Calculated properties

| compound | symmetry | case | functional | remark | surface energy [J/m2] |
|---|---|---|---|---|---|
| hexagonal FeNi2 intermetallic | P-62m, hexagonal | (10-10) surface, 17.6 Å thick | r2SCAN | doubtful: it includes the strain energy of another functional's geometry | 2.2 |
| rhombohedral ordered BaSe0.5Te0.5 (11-20) | R-3m, rhombohedral | 4.8 Å thick | PBEsol+D3 | doubtful: it includes the strain energy of another functional's geometry | 0.6 |